ωB97M-V/SMD//B3LYP-D4 run on the first intermediate in the aqueous cleavage of the Al-As bond of Al(OH)2(H2O)-AsH2 (a cluster model of AlAs) by H3PO4, 3 further explicit waters, etchant at 1 mol/L, a path on which the metal first binds the new group; at this point: with the bond whole and a new group other than water on the metal finished: Al–As(leaving group) Wiberg bond index = 0.77, partial charge on the central Al from IAO population analysis = 1.25 e, leaving-arsenic IAO charge = -0.33 e